| formula | symmetry | case | functional | remark | result |
|---|---|---|---|---|---|
| alpha-quartz SiO2 | P3221 | Ge on Si's site next to Mg on Si's site, in its lowest form at each charge | DD-r²SCAN | the supercell may bias an open shell's anisotropy; not checked against measurements | formation energy shift per percent of tensile biaxial (001) strain, q = -1, at EF = EV -95 meV/%; lowest slope of formation energy vs. tensile strain among defect orientations, uniaxial stress along [100], charge -1, Fermi level at the valence band maximum -62 meV/%; strain coefficient of the formation energy (tension positive) for uniaxial loading along [100] with free lateral relaxation, most positive over orientations, charge -1, Fermi level at EV -1 meV/% |
| ZrSiO4 | I4_1/amd | Se_{O} | r²SCAN with HSE06 band edges | such peaks were too low in GaN | peak emission energy Eem for electron capture at charge +3 (if radiative) 3.34 eV |
| gaseous Cr(CO)4(NMe3) | - | name: tetracarbonyl(trimethylamine)chromium | binary-encounter-Bethe (BEB) theory on Hartree-Fock orbitals with an ωB97M-V threshold | not checked against measurements; its ionization threshold is unsure | maximum total electron ionization cross section σ_max 23.8 Å²; peak position of the electron-impact ionization cross section 91 eV |
| amorphous Ga-Zn mixed oxide with a molar Ga-to-Zn ratio of 1:5 | - | Zn atom (with a share of the trapped electrons; neighbours O at 1.98, 2.04 and 2.09 Å; nearest metal Zn at 2.44 Å; 2.46 Å from the defect) at interstitial H (charge -1; as a hydroxyl; nearest metals Zn at 2.4 Å, Zn at 2.5 Å, Zn at 2.5 Å, Zn at 2.8 Å and Zn at 3.1 Å) | LAK on r²SCAN geometries | such values missed their lab check; a learned potential made the glass; it may ionize in a larger cell; metals trap two of the electrons, and in HSE06 such forms are almost never as stable as charge +1 | zinc-67 quadrupolar coupling C_Q -13.5 MHz; ηQ 0.37 |
| MgZn7Se8 | F-43m | interstitial H, an ordered alloy | r²SCAN with HSE06 band edges | a lower state may be missing; the host's gap may be too narrow | (-/+) transition level above the valence band 1.65 eV; (-/+) transition level below the conduction band 0.85 eV |
| In2O3 (amorphous) | - | In atom (neighbours O at 2.05, 2.12, 2.16, 2.18 and 2.20 Å; nearest metal In at 3.17 Å; 2.13 Å from the defect) at an O vacancy (charge +2; the missing O was bonded to 4 In; nearest metals In at 2.1 Å, In at 2.1 Å, In at 2.6 Å, In at 3.0 Å and In at 3.5 Å) | r2SCAN meta-GGA | such values missed their lab check, which had only other elements; a learned potential made the glass | ¹¹⁵In NQCC (C_Q) 205 MHz; ηQ 0.83 |
| gaseous SnMe3Ph | - | name: trimethyl(phenyl)tin | binary-encounter-Bethe (BEB) theory on G0W0 levels//ωB97X-D3(BJ) | this method missed its lab check | maximum total electron ionization cross section σ_max 28.4 Å² |
| reactant complex of the gas-phase abstraction Si(CH3)3(N(CH3)2) + O → Si(CH2)(CH3)2(N(CH3)2) + OH | - | triplet | ωB97X-D3(BJ) | - | entropy relative to the separated reactants at 298 K and 1 bar -115.6 J/(mol K); r_N–O (extra reactant–reactant bond) 2.21 Å; MBO(N–O) for the additional bond between reactants 1 and 2 0.29; q_Hirshfeld (first reactant fragment) 0.15 e; spin density summed over the first reactant's atoms 0.32 |
| solid Mo(C5H8N2)(CO)5 (C5H8N2 has SMILES Cn1[c-][n+](C)cc1) | - | molecular crystal, space group Cc, 4 formula units per primitive cell, hypothetical packing copied from the Cr analogue | rev-vdW-DF2 | this method missed its lab check on differences between like compounds; probably too high, as the crystal has no thermal expansion or disorder | S_gas − S_solid at 298 K and 1 bar 245 J/(mol K) |
| amorphous Ga-Zn mixed oxide with a molar Ga-to-Zn ratio of 5:1 | - | Ga atom (bonded to 4 O; 3.72 Å from the defect) at an O vacancy (charge 0; the missing O was bonded to 3 Ga; nearest metals Ga at 1.5 Å, Ga at 1.6 Å, Ga at 2.3 Å, Ga at 3.4 Å and Ga at 3.4 Å) | r2SCAN meta-GGA | not checked against measurements; a learned potential made the glass; with the core hole its sign may differ | initial-state ΔBE(Ga 1s) vs. the Ga mean in the defect-free film -0.10 eV; initial-state Ga 1s core-level binding energy shift relative to the same atom in the defect-free structure 0.19 eV |
| amorphous In-Zn mixed oxide with a molar In-to-Zn ratio of 1:3 | - | Zn atom (bonded to 4 O; 3.69 Å from the defect) at an O vacancy holding one H (charge +1; as H on metal; the missing O was bonded to 4 Zn; nearest metals Zn at 1.9 Å, Zn at 2.0 Å, Zn at 2.0 Å, Zn at 3.0 Å and Zn at 3.5 Å) | HSE06 on r²SCAN geometries | such values missed their lab check; a learned potential made the glass; the sign means little, as η is near 1 | zinc-67 quadrupolar coupling C_Q 27.8 MHz |
| Y at the Σ11 (113)[1-10] symmetric tilt grain boundary of fcc Cu | - | substituting for Cu 2.2 Å from the boundary plane, one solute atom per 0.85 nm² | r2SCAN meta-GGA | this method missed its lab check | energy change on moving the solute from a substitutional site in bulk Cu to the segregation site -0.16 eV |
| amorphous HfO2 with 6.7 F per nm² | - | surface O atom (bonded to 3 Hf, and to B of the adsorbate; 3.0 Å below the adsorbate-free surface's top heavy atom) beside intact adsorbed BCl3, coverage 0.84 per nm² | r²SCAN on r²SCAN+rVV10 geometries | one small patch, and a learned potential made the glass; the surface is metastable, as it has a lower form | ground-state partial charge on O from Bader analysis -1.51 e; Bader charge of O with the core hole (hole charge included) -0.91 e |
| HfN | Fm-3m | Rh diffusion via vacancies, on Hf's site, paired with a vacancy of Hf | optB86b-vdW on r²SCAN geometries | not checked against measurements | Eb(solute–vacancy), with Eb > 0 for attraction -0.04 eV |
| amorphous In-Zn mixed oxide with a molar In-to-Zn ratio of 1:2 | - | O atom (bonded to 2 In and 2 Zn; 2.57 Å from the defect) at interstitial H (charge -1; as a hydroxyl; nearest metals Zn at 2.5 Å, Zn at 2.6 Å, Zn at 2.6 Å, In at 2.7 Å and In at 2.7 Å) | HSE06 on r²SCAN geometries | such values missed their lab check; a learned potential made the glass; it may ionize in a larger cell; metals trap two of the electrons, and in HSE06 such forms are almost never as stable as charge +1; includes a lasting rearrangement of the glass | electric quadrupole coupling constant C_Q of the O-17 nucleus -2.59 MHz |
| single Zr adatom on free-standing graphene with a divacancy whose reconstruction gives three five-membered and three seven-membered rings | - | - | RPBE on r²SCAN+rVV10 geometries | the same calculation in r2SCAN+rVV10 missed its lab check; a lower state that displaces an atom of the sheet isn't counted | binding energy at the most stable site, relative to the free atom (positive = bound) 3.59 eV; energy relative to an adatom on the pristine sheet at its deepest site -2.20 eV |
| gas-phase abstraction by CH3 from Ru(cymene)(chd), giving Ru(cyclo[C(CH(CH2)(CH3))CHCHC(CH3)CHCH])(chd) and CH4 | - | chd: 1,3-cyclohexadiene, cymene: p-cymene | transition-state theory with Eckart tunneling on r²SCAN-D4//ωB97X-D3(BJ) | not checked against measurements | log₁₀[k∞(100 °C)/(cm³ molec⁻¹ s⁻¹)] -17.7; log₁₀[k∞(200 °C)/(cm³ molec⁻¹ s⁻¹)] -16.9; log₁₀[k∞(300 °C)/(cm³ molec⁻¹ s⁻¹)] -16.3; log₁₀[k∞(400 °C)/(cm³ molec⁻¹ s⁻¹)] -15.9 |
| Si(100)-(2×1) with two F atoms per dimer, one at each end | - | C atom (in C2H5; bonded to 2 H and C, and to Si of the surface) of reacted AlEt3 (split into C4H10AlF (with F from the slab, on F) and C2H5 (on Si)), coverage 0.85 per nm² | HSE06 ΔSCF on r²SCAN+rVV10 geometries | not checked against measurements; other products may be lower | C 1s CLS (ref. C bonded to 2 H, C and Al in AlEt3 gas) 0.59 eV |
| formation of RhH(PF3)3* and PF3* from RhH(PF3)4* on rhodium (111) precovered with NH at an areal density of 5.7 × 10¹⁴ cm⁻² | - | 1.57 nm² cell | rev-vdW-DF2 | this method missed its lab check on clean surfaces' barriers; any barrier to entering the layer is left out | ETS relative to the gas-phase reactant -0.91 eV |
| F at the Σ3 (112)[1-10] twin (coherent, symmetric tilt) in bcc W | - | substituting for W, 2.71 solute atoms per nm² | PBEsol + spin-orbit coupling + Landauer transport | the same calculation in r2SCAN missed its lab check on pure metals' clean boundaries; may not be converged | additional specific resistance due to the solute 0.46 fΩ m²; AR 1.65 fΩ m²; average electron reflection coefficient 56.3 %; areal Landauer conductance 0.3415 ×10¹⁵ S/m² |
| amorphous multicomponent oxide with In, Ga and Zn cations in a mole ratio of 5:1:6 | - | Zn atom (bonded to 4 O; to 5 O without the defect; 3.22 Å from the defect) at an O vacancy holding two H (charge +2; as one H on metal and a hydroxyl; the missing O was bonded to 1 In and 2 Zn; nearest metals Zn at 1.9 Å, Zn at 2.0 Å, In at 2.2 Å, Zn at 2.7 Å and Zn at 3.1 Å) | LAK on r²SCAN geometries | such values missed their lab check; a learned potential made the glass | zinc-67 quadrupolar coupling C_Q -17.6 MHz |
| ordered Mg0.75Cd0.25Te | P-43m | Hf_{Mg}, an ordered alloy | DD-RSH-CAM | - | luminescence band width at 300 K for capture of an electron by the defect with charge +2 0.27 eV |
| reactant complex of the gas-phase reaction MoCp2 + Si(OH)(NH2)3 → MoH(OSi(NH2)3)Cp2 | - | triplet; second reactant: a molecular model of a silanol on nitride; surface modeled: silicon nitride | ωB97M-V//ωB97X-D3(BJ) | not checked against measurements | relative enthalpy ΔH at 298 K (isolated reactants taken as zero) -29.6 kJ/mol |
| surface reaction BH2N(C(CH3)(NCH3))(CH3)(ads) → BHN(C(CH3)(NCH3))(CH3)(ads) + H(ads) on Ni(111) | - | - | RPBE//rev-vdW-DF2 | a lower, chelated state may have been missed | ETS − EIS, with the adsorbed reactant as initial state 0.00 eV |